Calculated properties

formula & space group & system & functional & RPBE energy relative to the lower-energy structure reported for its trial [meV atom⁻¹] \\
\hline
tetragonal yttrium palladium boride Y$_{2}$Pd$_{6}$B & P4/mmm & compare: structure & RPBE against the same structure & 41 \\